Simulation summary

At the r2SCAN+rVV10 level, monoclinic GaCsS$_3$ (space group P2$_1$/c, #14) (at a temperature of 300 K) shows a κ$_{ph}$ of 0.57 W m-1 K-1, a lattice contribution to thermal conductivity in the isotopically pure limit of 0.58 W m-1 K-1, a phonon thermal conductivity for a grain size of 100 nm of 0.51 W m-1 K-1, a phonon thermal diffusivity of 0.43 mm²/s, a C$_V$ of 1.33 MJ/(m³ K) and an anharmonic linewidth/frequency (heat-capacity-weighted, %) of 3.9.
At the r2SCAN meta-GGA level, monoclinic HfSrGeO$_5$ (space group C2/c, #15) (at a temperature of 300 K) shows a lattice thermal conductivity along the a axis of 2.6 W m-1 K-1, a κ$_L$ along b of 2.1 W m-1 K-1 and a phonon thermal conductivity parallel to c of 2.3 W m-1 K-1.